Computed values

Sn5C3Ge2 (R3m) was studied in PET-OMat-S (machine-learned potential) (remark: without LO-TO splitting), where its ω_max(Γ) equals 605 cm^-1.
Cs3NiFeO4 (Cmcm) was studied in PBE+U, where its net magnetic moment μ equals 0.3 Bohr magnetons per atom.
Au7Cu (C2/m) was studied in EAM (force field) (remark: without LO-TO splitting), where its ω_max(Γ) equals 155 cm^-1.
Within PET-OMAD-S (machine-learned potential), chalcopyrite CuAlSe2 (+3% isotropic strain within the (001) plane) is found to have a strain energy per atom of 8.219 meV per atom and an average in-plane stress (σ_xx + σ_yy)/2 (tensile > 0) of 2.028 GPa.
Cu3Mn3BiSb2 (P3m1) was studied in SevenNet-0 (machine-learned potential) (remark: without LO-TO splitting), where its ω_max(Γ) equals 193 cm^-1.
NaLaHf2O6 (I-42m) was studied in DFT-PBEsol, where its computed smallest direct gap equals 4.093 eV.
Within DFT-PBE, ZrCoBi (F-43m) is found to have a formation energy per atom of -0.4 eV/atom.
Within GFN1-xTB (tight binding), Al2GaAs3 (I-4m2) (+3% isotropic strain within the (110) plane) is found to have a volume per atom of 23 Å3/atom.